DFT results

Pb3Ti2O7 (Cmc2_1, No. 36) by hybrid DFT (HSE06) -> calculated band gap 3.5 eV